Compound  Space group  Case  Functional  Remark  Result
Hf2ZrNbO8  Pmm2  -  MACE-MPA-0 (machine-learned potential)  -  lowest optical-branch frequency at the BZ center (negative for an imaginary mode) -57.18 cm-1
GeSi3O8  C2/m  -  PBE+D3(BJ)  -  conduction-band effective mass 0.45 m_e
HfSnO4  P-4m2  -  PW91  doubtful: it includes the strain energy of another functional's geometry  formation enthalpy -2.51 eV per atom
Cd2SSe  R3m  -  PET-OMat-S (machine-learned potential)  -  atomic volume 28.0 Å³ per atom
RbCr2O6  Fd-3m  -  DFT (LDA)  -  density of states within about 0.4 eV of the Fermi energy 0.465 states/eV per atom; degree of spin polarisation around EF 49.30 %; maximum site-projected spin moment 0.365 μ_B
Mo2SSe3  P-3m1  P-3m1 site ordering, fraction of unlike pairs = 5%  PBE+D3(BJ)  -  crystallographic density Dx 6.678 g cm⁻³; nearest-neighbor distance averaged over all atoms 2.486 Å; lattice parameter a 3.244 Å; unit-cell parameter c 25.14 Å
FeCo9  P-6m2  -  PET-OMat-S (machine-learned potential)  -  atomic volume 10.8 Å³ per atom
Zn2HgS2Se  Cm  -  DFT (r2SCAN)  -  lowest optical-branch frequency at the BZ center (negative for an imaginary mode) 36.70 cm-1